Cu3TaTe2Se2 (Cmm2, no. 35) was studied in HSE06 with spin-orbit coupling, where its minimum direct gap minus fundamental gap from HSE06 with spin-orbit coupling equals 0.63 eV and its spin–orbit lowering of the HSE06 gap E_g equals 0.09 eV.
MgMoO3 (P-1, no. 2) was studied in HSE06 with spin-orbit coupling, where its minimum direct gap minus fundamental gap from HSE06 with spin-orbit coupling equals 0.11 eV and its spin–orbit lowering of the HSE06 gap E_g equals -0.01 eV.
Within HSE06 with spin-orbit coupling, AgCuO2 (C2/m) is found to have a minimum direct gap minus fundamental gap from HSE06 with spin-orbit coupling of 0.37 eV.
Within HSE06 with spin-orbit coupling, MoB2P4 (R3m, no. 160) is found to have a minimum direct gap minus fundamental gap from HSE06 with spin-orbit coupling of 0.20 eV and a spin–orbit lowering of the HSE06 gap E_g of 0.11 eV.